First-principles data

Ta(NMe2)5 adsorbed on Ge(100)-(2×1), with one H on each dimer atom, coverage 0.78 per nm², intact by rev-vdW-DF2//r2SCAN+rVV10 (remark: not checked against measurements; at best metastable, as a reacted form is lower in r2SCAN+rVV10) -> adsorption energy, defined as E(adsorbate/surface) − E(surface) − E(free adsorbate) -0.73 eV
Ni(tmeda)Cl2 adsorbed on Ni/Si-terminated NiSi(111) precovered with 5.2 CH3 per nm², 1.54 nm² cell, tmeda: tetramethylethylenediamine by optB88-vdW//rev-vdW-DF2 (remark: the same calculation in rev-vdW-DF2 missed its lab check on clean surfaces) -> energy of adsorption (negative = exothermic) -0.82 eV
cyclo[C(CH3)CH2CH2CH2CH] adsorbed on Al-terminated D023-ZrAl3(110) by optB88-vdW//rev-vdW-DF2 (remark: the same calculation in rev-vdW-DF2 missed its lab check) -> energy of adsorption (negative = exothermic) -0.98 eV, formation energy relative to CH$_{4}$(g) and H$_{2}$(g) 4.26 eV
Zr(NMe2)4 adsorbed on hydroxylated monoclinic HfO2(001), with 7.6 bridging OH per nm², coverage 0.95 per nm², intact by RPBE-D3//r2SCAN+rVV10 (remark: not checked against measurements; at best metastable, as a reacted form is lower in r2SCAN+rVV10) -> adsorption energy, defined as E(adsorbate/surface) − E(surface) − E(free adsorbate) -1.70 eV